First-principles data

crystal & space group & functional & result \\
\hline
Pt2Pd & I4/mmm, no. 139 & DFT-r2SCAN & on-site magnetic moment m_Pd 0.36 μB; on-site magnetic moment m_Pt 0.36 μB \\
UYRb2Se4 & P2/m, no. 10 & r2SCAN+rVV10 & on-site magnetic moment m_U 2.67 μB \\
CoY6Sb2 & P-62m, no. 189 & r2SCAN+rVV10 & on-site magnetic moment m_Co 1.26 μB \\
PaNiRa2O6 & Fm-3m, no. 225 & r2SCAN+U & on-site magnetic moment m_Ni 1.45 μB; on-site magnetic moment m_O -0.08 μB \\